Calculated properties

## orthorhombic Ca2GeS4 [Pnma, orthorhombic]
r2SCAN+rVV10 results
bulk modulus: 46 GPa

## VFeCoSi [F-43m]
r²SCAN results
bulk modulus: 241 GPa